First-principles data

r²SCAN gives Sr2CoZnN in P4/mmm (remark: metallic, and in good metals electrons carry most of the heat) a bulk over shear modulus of 1.75, a longitudinal sound speed of 4.58 km/s, a transverse sound speed of 2.61 km/s, a mean sound speed of 2.90 km/s, a Debye temperature of 312 K and a minimum lattice thermal conductivity of 0.71 W/(m K).

r2SCAN+rVV10 shifted to the HSE06 gap gives C11H15N3O6 in P-1, No. 2 a refractive index at long wavelengths of 1.75, an electronic permittivity of 3.07, a refractive index at 589 nm of 1.81, a birefringence at long wavelengths of 0.370, a birefringence at 589 nm of 0.439 and an onset of direct absorption at 1 per μm of 2.69 eV.

r²SCAN predicts that CrLa2B10 in Pbam, No. 55 has a states at the Fermi level per eV per atom of its element (La 5d) of 0.35, a states at the Fermi level per eV per atom of its element (La 4f) of 0.072, a states at the Fermi level per eV per atom of its element (Cr 3d) of 0.47 and a states at the Fermi level per eV per atom of its element (B 2p) of 0.071.

r²SCAN predicts that LaCo2GeP in I4mm has a magnetisation of 0.25 T and a spin polarisation at Fermi level of -10 %.

r²SCAN gives Y3Eu in Imm2, No. 44 a resistivity times mean free path along worst axis of 353 ×10⁻¹⁶ Ω m².

r²SCAN predicts that GaRh9Nb2 in P4/mmm, No. 123 has a mean interband ε2 from 800 to 2500 nm of 52.

r²SCAN gives GaY2Si2 in P4/mbm, No. 127 a reflectance (450 nm) of 51 %, a reflectance (550 nm) of 56 %, a reflectance (633 nm) of 54 % and a reflectance (650 nm) of 54 %.

r²SCAN gives SnZnLa in P-6m2, No. 187 a colour CIELAB (L*) of 73, a colour CIELAB (a*) of 1, a colour CIELAB (b*) of -1 and a colour CIELAB (C*) of 2.

r2SCAN+rVV10 shifted to the HSE06 gap gives MnYFrSe3 in Cmcm, No. 63 a refractive index at 589 nm (along a) of 2.45, a refractive index at 589 nm (along b) of 2.27 and a refractive index at 589 nm (along c) of 2.49.

r2SCAN+rVV10 gives LaPTe in Pnma, No. 62 a mean Bader basin volume (La) of 21.5 Å³, a mean Bader basin volume (P) of 24.2 Å³ and a mean Bader basin volume (Te) of 36.2 Å³.

r2SCAN+U predicts that Co5O8 in C2 has an elastic constant (C46) of 2.0 GPa.

r2SCAN+U shifted to the HSE06 gap predicts that IrCrLaO6 in P-31c, No. 163 has a computed onset above band gap of 0.34 eV, an onset of direct absorption at 10 per μm of 1.72 eV, a direct absorption at 589 nm of 45 per μm and an efficiency of an ideal solar cell 0.5 μm thick by direct absorption of 22.1 %.

r2SCAN+rVV10 predicts that Cd2Ba2Sb3 in C2/m, No. 12 has an electron mass (along b) of 0.16 m_e, an electron mass (at 15° from c) of 0.19 m_e and an electron mass (at 15° from the normal to the bc plane) of 3.2 m_e.

r²SCAN predicts that Li3TbEr2Se6 in C2/m has a formation energy of -1.96 eV/atom.

r²SCAN gives high-temperature monoclinic bismuth phosphate a distance to the next valence band of 0.00 eV.

r2SCAN+U predicts that CoSr2O4 in Cmce, No. 64 has a shear modulus of 69.1 GPa, a Young's modulus of 173 GPa, a Poisson ratio of 0.25, a density of 5.39 g/cm³, a hydrostatic bulk modulus of 117 GPa and a universal anisotropy index of 0.03.